Calculated properties

Calculations on Cd_Al in rhombohedral yttrium orthoaluminate (R-3c, rhombohedral) (1 out of 8) with DFT-LDA yield a net spin magnetization integrated over the cell of 0.999 μB and a largest atomic spin magnetic moment of 0.095 μB. Calculations on monoclinic H4MnO2BrCl (Cm, monoclinic) with optB86b-vdW (remark: not the ground state; doubtful: it includes the strain energy of another functional's geometry) yield a formation energy referenced to the C2/m phases of H4MnO2Cl2 and H4MnO2Br2 of 2.928 meV/atom. Calculations on cubic nickel monoaluminide (P213, cubic) with GGA-PBE yield a N(E) within ~0.2 eV of EF of 0.312 states/eV per atom. With GGA-PBE, we obtain for monoclinic Zr3N2 (C2/m, monoclinic) a N(E) within ~0.4 eV of EF of 0.528 states/eV per atom. Calculations on rhombohedral Zr3Si3N8 (R-3m, rhombohedral) with MACE-MPA-0 (machine-learned potential) yield a formation energy of -0.97 eV atom⁻¹. Calculations on a free-standing 2D crystal of orthorhombic NbMoSe4 (Pmmn, orthorhombic) (2-layer stack) with vdW-DF2 yield a N(E) within ~0.2 eV of EF of 0.655 states/eV per atom. Calculations on P substituting for As (7-fold site) in ZrAs2 (Pnma) (1 in 16) with optB88-vdW yield a N(E) within ~0.4 eV of EF of 0.184 states/eV per atom. Calculations on orthorhombic OsRu3B8 (Amm2, orthorhombic) with DFT-LDA yield a N(E) within ~0.4 eV of EF of 0.228 states/eV per atom. Calculations on a free-standing 2D crystal of NbWS4 with r2SCAN meta-GGA yield a vacuum work function of 6.08 eV. Calculations on orthorhombic MoFe (010) (Cmme, orthorhombic) (slab thickness = 8.3 Å) with GGA-PBE yield a total magnetic moment per atom of 1.16 μ_B/atom. With GGA-PBE, we obtain for monoclinic ordered Hg0.8Zn0.2Te (Cm, monoclinic) an a of 8.037 Å, a b of 4.641 Å and a lattice parameter c of 19.16 Å. With GGA-PBE, we obtain for trigonal In3PAs2 (11-20) (P3m1, trigonal) (slab thickness = 4.3 Å) a nearest-neighbor distance averaged over all atoms of 2.570 Å, a distance between the top and bottom atomic planes of the slab of 2.813 Å and a shortest interatomic distance of 2.511 Å. With PET-OMat-S (machine-learned potential), we obtain for rhombohedral Li3SbSe3 (R-3, rhombohedral) a bulk modulus B0 of 24 GPa. With HSE06@PBE, we obtain for h-BN-type magnesia a computed minimum direct energy gap of 4.995 eV. Measurements on MgO (Fm-3m) find a band gap of 7.77 eV. With DFT-LDA, we obtain for a (100) thin film of platinum digermanide (~12 Å thick) a N(E) within ~0.2 eV of EF of 0.509 states/eV per atom. With PET-OMat-S (machine-learned potential), we obtain for cubic Li8Na4HgPb3 (Pm-3m, cubic) a polycrystalline shear wave velocity of 1.718 km s⁻¹ and a ΘD (elastic) of 203.2 K.